amorphous InGaZnO$_{4}$ with a low mass density of 4.75 g cm⁻³, Zn atom (bonded to 4 O; 3.50 Å from the defect) at interstitial H (charge -1; as a hydroxyl; nearest metals Zn at 2.6 Å, Zn at 2.6 Å, In at 2.7 Å, Ga at 2.8 Å and Ga at 3.1 Å) | LAK on r2SCAN geometries (remark: such values missed their lab check; a learned potential made the glass; metals trap two of the electrons, and in HSE06 such forms are almost never as stable as charge +1) | C_Q (e²qQ/h) of ⁶⁷Zn 25.8 MHz